## Li5HF4 [R-3m, rhombohedral], +3% biaxial strain parallel to (0001), zero out-of-plane strain
DFT (r2SCAN) results
εs: 11.3

## MgSe [P42/mnm], +1.6% biaxial strain in the (100) plane, other dimensions held
evGW@r²SCAN results
computed Eg^dir: 4.757 eV
experiment: unstrained MgSe (zinc blende, F-43m): band gap = 4.05 eV (300 K)

## Cu2TeBr6 [R-3], +1.2% uniaxial strain along [1-100]
rVV10 results
frequency of the lowest Γ-point optical mode (negative values denote imaginary frequencies): 41.86 1/cm

## Mg5Se4Te [R3m, rhombohedral]
r²SCAN+rVV10 results
formation energy per atom: -1.35 eV atom⁻¹

## Ag2SrSiS3Se [P1, triclinic]
PET-MAD-S 1.6 (machine-learned potential) results
frequency of the lowest Γ-point optical mode (negative values denote imaginary frequencies): 49.80 1/cm

## magnesium cadmium mercury telluride MgCd3HgTe5 [R3m, rhombohedral]
PET-OMat-S+D3(BJ) (machine-learned potential) results
volume per atom: 34.5 Å3/atom

## CdAuAgMgCa [C2221, orthorhombic]
PBEsol+D3(BJ) results
formation energy per atom: -0.36 eV atom⁻¹

## HfRuCu4 [F-43m]
hybrid DFT (HSE06) results
computed band gap: 0.00 eV

## PbGe3Si8 [P3m1, trigonal]
PET-OMAD-S (machine-learned potential) results
volume per atom: 22.0 Å3/atom

## gold indium antimonide AuInSb2 [P4mm, tetragonal]
DFT (LDA) results
remark: doubtful: it includes the strain energy of another functional's geometry
formation energy per atom: 0.11 eV atom⁻¹

## La2Y2O [P4/mmm]
MACE-MPA-0 (machine-learned potential) results
volume per atom: 27.3 Å3/atom

## Al4CdAs4S [R3m, rhombohedral], biaxially strained by -0.75% in the (0001) plane
DFT (LDA) results
computed band gap: 1.52 eV

## ZnAt2 [P-3m1]
DD-r²SCANH results
computed Eg^dir: 2.875 eV

## KSi [P3m1]
r²SCAN+D3(BJ) results
formation energy per atom: 0.03 eV atom⁻¹

## KNa4Br5 [R-3m]
DFT (PBEsol) results
frequency of the lowest Γ-point optical mode (negative values denote imaginary frequencies): 38.16 1/cm
average high-frequency dielectric constant: 2.878
mean long-wavelength refractive index: 1.696
signed birefringence (nε − nω): 0.004

## zirconium molybdenum sulfide ZrMoS4 [Pm, monoclinic], biaxially strained by +1.5% in the (001) plane
rVV10 results
remark: without LO-TO splitting
highest Γ-point phonon frequency: 364 1/cm